Computed values

We ran r²SCAN on epsilon-titanium dihydride (space group #139) and found that its density of states within about 0.2 eV of the Fermi energy is 0.346 states/eV per atom and its ⟨v_F⟩ is 2.524 10⁵ m/s.

When ordered Mg0.2Zn0.8O (space group #156) (+0.5% (0001) biaxial strain) is calculated with GGA-PBEsol, the ε_⊥ (normal to the (0001) plane) is -0.532 %.

When ScGe2TaO6 (space group #25) is calculated with MACE-MPA-0 (machine-learned potential), the mean atomic volume is 14 Å3/atom.

We ran SevenNet-l3i5 (machine-learned potential) on antiperovskite Co3InN (-1% axial strain in the [111] direction) and found that its mean atomic volume is 11 Å3/atom.

When Nb6AlAs (space group #200) is calculated with PET-OMAD-S (machine-learned potential), the bulk modulus K is 150 GPa.

We ran DFT-LDA on PbWS2Se2 (space group #10) (-0.8% axial strain in the [001] direction) (remark: doubtful) and found that its density of states within about 0.2 eV of the Fermi energy is 0.345 states/eV per atom.

We ran GGA-PBE on YRu3Si2 (space group #191) (remark: doubtful: it includes the strain energy of another functional's geometry) and found that its enthalpy of formation is -0.6 eV atom⁻¹.

When PbCd2S3 (space group Cc) (-3.6% uniaxial strain along [010]) is calculated with SevenNet-l3i5 (machine-learned potential), the energy difference ΔE with respect to the unstrained lattice is 1.136 meV/atom and the uniaxial tensile stress (negative in compression) is -0.306 GPa.

When Zn2GeHfO6 (space group R3) is calculated with MACE-MPA-0+D3(BJ) (machine-learned potential), the G_VRH is 45.56 GPa, the E_Hill is 124.3 GPa, the single-crystal elastic constant C11 is 284.9 GPa, the single-crystal elastic constant C12 is 143.2 GPa, the single-crystal elastic constant C13 is 86.95 GPa and the single-crystal elastic constant C33 is 204.4 GPa.

When MgIn2O4 (space group Fd-3m) (on the lattice of CdIn2O4) is calculated with GGA-PBEsol (remark: without LO-TO splitting), the highest Γ-point phonon frequency is 514 cm⁻¹.

When SnTi3Te8 (space group #81) is calculated with GGA-PBEsol, the ρ is 6.513 g/cc, the average nearest-neighbour interatomic distance is 2.711 Å, the lattice constant a is 6.344 Å, the unit-cell edge length c is 8.129 Å and the mean distance d_avg of the 2 nearest atoms from the Te site is 2.785 Å.

When Ti2GeO6 (space group #21) is calculated with GGA-PBEsol, the lattice constant a is 5.659 Å, the cell length b is 9.686 Å, the unit-cell edge length c is 6.174 Å, the ρ is 2.594 g/cc, the average nearest-neighbour interatomic distance is 1.770 Å and the shortest Ge–neighbor distance in the first coordination shell is 1.743 Å.

When ordered W0.5Mo0.5Se1.25Te0.75 (space group #156) is calculated with PBE+D3(BJ), the enthalpy of formation is -0.4 eV atom⁻¹.

When Cs2Pb2Cl3I3 (space group P-4m2) (at 3 GPa) is calculated with GGA-PBE, the mean atomic volume is 40 Å3/atom.

We ran DFT-LDA on GaSbTe3 (space group #12) and found that its density of states within about 0.2 eV of the Fermi energy is 0.377 states/eV per atom.

We ran rVV10 on ordered Sb2Se0.5Te2.5 (space group #8) and found that its calculated band gap is 0.0 eV.